First-principles data

Zr(NEtMe)4 adsorbed on hydroxylated rutile SnO2(110), with 4.7 terminal OH and 4.7 bridging OH per nm², undissociated, 0.58 molecules/nm²
functional: r2SCAN+rVV10
remark: the gap nearly closes, so it's sensitive to the cell and method; at best metastable, as a reacted form is lower in r2SCAN+rVV10
change in nonlocal dispersion energy on adsorption: -0.87 eV